KLi3O2 in P21/c by HSE06 hybrid DFT -> theoretical band gap 4.79 eV